Simulation summary

When a copper-vacancy complex (CuRu–VRu) in Ru (ground-state configuration along the migration path) is calculated with DFT-PBEsol (remark: this method missed its lab check), the lowest eigenvalue of the elastic dipole tensor (positive for lattice expansion) is -12.9 eV, the second-largest principal component of the elastic dipole tensor (positive if the defect expands the lattice) is -11.0 eV and the elastic dipole tensor, max. principal value (> 0 for expansion) is -9.0 eV. When XeF2 adsorbed on amorphous Al2O3 with 7.2 F per nm² (coverage 0.90 per nm², reacted: split into Xe (unbound) and 2 × F (on Al), 2 Xe-F bonds opened) is calculated with rev-vdW-DF2//r2SCAN+rVV10 (remark: not checked against measurements; one small patch, and a learned potential made the glass; the surface is metastable, as it has a lower form; other products may be lower), the reaction energy for chemisorption from the gas, with reaction at the surface (negative = exothermic) is -2.72 eV. When O3 on fluorinated m-HfO2(001) (7.6 bridging F/nm²) (molecular adsorption, coverage 0.95 nm⁻²) is calculated with r2SCAN+rVV10 (remark: one of several forms of this termination; the surface is metastable, as it has a lower form), the net atoms-in-molecules (Bader) charge on the adsorbate is -0.07 e and the adsorption-induced vacuum level shift is -0.37 eV. When polar orthorhombic ZrO2 (space group Pca2_1) with 6.25% of the cations replaced by Sc and 6.25% by Nb (σ = 0, Zr28Sc2Nb2O64 SQS (one configuration), monodomain, direction 1 = longest axis, direction 3 = +P defined from the fluorite structure) is calculated with DFT (r2SCAN) (remark: not checked against measurements), the second-order elastic constant C44 is 84 GPa, the second-order elastic constant C55 is 80 GPa and the second-order elastic constant C66 is 118 GPa. We ran r2SCAN on r2SCAN+rVV10 geometries on the reaction Si-N + H2O → Si-OH + H-N of one molecule with one Si-N bond in silicon-rich hydrogenated amorphous silicon nitride (SiN:H) with 13% H (modelled as Si52N56H16) (mean over 3 typical bonds) (remark: barely checked against measurements; the glass is a bond-switching model; probably about 0.2 eV too low, to judge by coupled cluster on molecules; many such bonds gave no path; at some sites the attacked bond doesn't fully break; at some sites it includes the molecule's move from another atom, where it may react more easily) and found that its activation barrier ΔE‡ referenced to the molecule's most stable precursor state at the bond is 1.90 eV. When an isolated 0.24 nm thick (111) slab of Ag (space group Fm-3m) (1 ML thick) is calculated with DFT (r2SCAN) (remark: not checked against measurements), the excess energy with respect to bulk at 0 K is 0.695 eV per atom and the excess energy normalized by the nominal surface area at 0 K is 0.76 J m⁻². We ran DD-PBE0 on molecular O2 at an interstitial site in a-InGaZnO4 generated with a cooling rate of 3 K/ps (cavity-adjacent site, triplet η¹-O2 on Zn when q = 0, r(Zn–O) = 2.43 Å, terminal O not metal-coordinated) (remark: a learned potential made the glass; not checked against measurements, and a related check on crystals missed; one site in one model) and found that its (-/2-) defect level below the bottom of the conduction band is 0.97 eV. When an ordered alloy with Sn on 1 of 2 Ge sites in Ge (space group Fd-3m) (neutral GeSn cell of symmetry F-43m, in shear on (111) along [11-2], other stresses relaxed) is calculated with DFT (r2SCAN), the shortest Ge–Sn bond length at peak stress among bonds present in the unstrained crystal is 2.64 Å and the length of the longest original Ge–Sn bond at the stress maximum is 2.71 Å. When Ca-doped tetragonal (P42/nmc) ZrO2 with Ca on 3.12% of cation sites and compensating vacancies on 1.56% of O sites (epitaxial constraint: polar phase (001), biaxial strain -2%, orientation of lowest energy for this phase, 1 SQS, Zr31CaO63) is calculated with r2SCAN+rVV10 (remark: not checked against measurements), the min(a_pc, b_pc, c_pc) is 4.963 Å, the pseudocubic lattice parameter b_pc, with a_pc ≤ b_pc ≤ c_pc is 5.129 Å and the longest edge of the pseudocubic cell is 5.167 Å. We ran r2SCAN + transition-state theory with r2SCAN vibrations on a native copper interstitial (Cu_i) in CuAl2 (space group I4/mcm) (remark: this method missed its lab check on diffusion in compounds) and found that its log10 D_defect (cm²/s) at 300 °C, in-plane (⊥ c) is -12.9. We ran DFT (r2SCAN) on an O atom (neighbours Ga at 1.81 Å (which has 4 O), Ga at 1.84 Å (4 O), In at 2.20 Å (6 O); 2.38 Å from the defect) at interstitial H (charge -1; as H on metal; nearest metals In at 1.7 Å, Ga at 2.5 Å, Ga at 2.6 Å, Ga at 3.3 Å and Ga at 3.3 Å) in amorphous oxide with a metal composition of In:Ga:Zn = 2:2:1 (remark: not checked against measurements; a learned potential made the glass; the structure isn't a minimum in HSE06; usually not the lowest form at this charge; without the cell's charged background, about 0.2 eV higher per unit of positive charge; with the core hole its sign may differ) and found that its initial-state O 1s core-level binding energy shift relative to the O average in the defect-free film is -0.23 eV and its initial-state ΔBE(O 1s) vs. the same atom without the defect is -0.91 eV. When CHNH2* on γ-TiAl(110) with Al termination is calculated with rev-vdW-DF2, the d_min(C–Al), adsorbate C to surface Al is 2.14 Å, the d_min(C–Ti), adsorbate C to surface Ti is 2.20 Å, the d_min(H–Ti), adsorbate H to surface Ti is 1.91 Å, the d_min(N–Al), adsorbate N to surface Al is 2.05 Å, the internal C-H bond length of the adsorbate is 1.16 Å and the internal C-N bond length of the adsorbate is 1.51 Å. We ran DFT (LDA) on cation-deficient wurtzite AlN with 2.08% of cation sites vacant to compensate Zr on 6.25% of cation sites (no applied stress, one quasirandom Al44Zr3N48 supercell, single-domain homogeneous reversal by way of the h-BN-type structure) (remark: not checked against measurements) and found that its polarization reversal barrier is 129.6 meV per formula unit, its energy of the polarization-reversed state with respect to the starting state, for a fixed dopant arrangement is 0.1 meV per formula unit and its spontaneous polarization P_s (half the switched charge along c) is 125.9 μC/cm2. When phosphorus on the oxygen site (PO) in ZnO (charge 0, spin 1/2, about C1 symmetry, nucleus: O with 4 Zn at 1.96 to 1.98 Å, 3.29 Å from the atom with the most spin) is calculated with PBEsol on HSE06 geometries, the isotropic ¹⁷O hyperfine constant A_iso is -6.99 MHz, the anisotropic part b of the ¹⁷O hyperfine interaction (A∥ = a_iso + 2b) is -4.87 MHz, the ¹⁷O quadrupole coupling constant is -0.72 MHz and the ∫(ρ↑ − ρ↓) dV over the atom's Voronoi cell is 0.030 electrons. We ran scalar-relativistic LDA on a single gas-phase pair of neutral Ne and Sc atoms (ΔE = E_pair − ΣE_atom, lowest electronic state identified) (remark: not checked against measurements) and found that its energy relative to the separated atoms at R = 2.6 Å is 0.045 eV, its energy relative to the separated atoms at R = 2.8 Å is 0.013 eV, its energy relative to the separated atoms at R = 3 Å is -0.008 eV and its energy relative to the separated atoms at R = 3.25 Å is -0.023 eV. We ran PBE0-D3(BJ)//ωB97X-D3(BJ) on the product complex of the gas-phase silylation Al(C2H5)3 + Si2H6 → Al(C2H5)2(SiH3) + SiH3CH2CH3 (singlet) (remark: not checked against measurements) and found that its enthalpy relative to the separated reactants at 298 K is -44.6 kJ/mol. When the gas-phase ion-pair formation e⁻ + ZnMe → Zn⁺ + CH3⁻ + e⁻ is calculated with PBE0-D3(BJ)//ωB97X-D3(BJ) (remark: not checked against measurements), the E_th (thermochemical, 0 K) is 10.07 eV. When single K atom on free-standing monolayer 1H-WSe2 with one Se of the top layer substituted by O is calculated with RPBE on r2SCAN+rVV10 geometries (remark: the same calculation in r2SCAN+rVV10 missed its lab check), the adsorption energy at the most stable site, relative to the isolated atom (positive = bound) is 0.93 eV, the transition-state energy for penetration relative to the free atom is 7.31 eV, the energy at the most stable site relative to an adatom on the pristine sheet is -0.47 eV and the saddle-point energy for permeation through the sheet, relative to an adatom on the pristine sheet is 7.77 eV. We ran DFT (LDA) on wurtzite Al0.67Sc0.33N with Ga on 8.33% of the cation sites ((0001) film at 0% biaxial strain, one quasi-random Al28Sc16Ga4N48 cell, lowest unconstrained path found for polarization reversal in 48 formula units) (remark: not checked against measurements) and found that its polarization reversal barrier is 66.5 meV per formula unit. We ran ωB97X-D3(BJ) on gaseous SiBr2I (name: dibromoiodosilyl radical) and found that its harmonic frequency ω_1 (of 6 modes, lowest first) is 86 1/cm, its harmonic frequency ω_2 (of 6 modes, lowest first) is 94 1/cm, its harmonic frequency ω_3 (of 6 modes, lowest first) is 147 1/cm, its harmonic frequency ω_4 (of 6 modes, lowest first) is 331 1/cm, its harmonic frequency ω_5 (of 6 modes, lowest first) is 461 1/cm and its harmonic frequency ω_6 (of 6 modes, lowest first) is 484 1/cm. We ran transition-state theory on rev-vdW-DF2//r2SCAN+rVV10 on the reaction Hf(OiPr)4 → C12H27HfO4* + H* (by C-H scission, with the H going to the surface's N; Hf(OiPr)4 = tetraisopropoxohafnium) on clean TiN(100) (lateral cell area 1.78 nm², under 10 Pa of gas) (remark: this method missed its lab check on sticking probabilities; the product can fall back, so it assumes a further step that takes 1 s) and found that its log10 of the net turnover frequency in s⁻¹ at 150 °C, neglecting competing reactions is -13.4, its log10 of the net turnover frequency in s⁻¹ at 250 °C, neglecting competing reactions is -10.9, its log10 of the net turnover frequency in s⁻¹ at 350 °C, neglecting competing reactions is -9.3 and its log10 of the net turnover frequency in s⁻¹ at 450 °C, neglecting competing reactions is -8.0. When one iridium atom incorporated on the silicon sublattice of NiSi at 4.9 Å below the Ni/Si-terminated (111) face (axis convention b < a < c) is calculated with rev-vdW-DF2 (remark: this method missed its lab check on pure metals), the substitutional formation energy E_form (Ir supplied by solid iridium, Si removed to solid silicon) is 2.10 eV. We ran B2GP-PLYP-D3(BJ)//ωB97X-D3(BJ) on the gas-phase dissociative ionization e⁻ + GeMe3(SiMe3) → GeMe2(SiMe3) + CH3⁺ + 2 e⁻ (remark: not checked against measurements) and found that its E_th (thermochemical, 0 K) is 13.00 eV. When CN adlayer on Al-terminated Al3Ta(110) (supercell area of 1.4 nm²) is calculated with rev-vdW-DF2 (remark: the surface itself rearranges; may be far too high, as forms that rebuild the surface were set aside), the Φ at 7.2 adsorbates per nm² is 4.82 eV.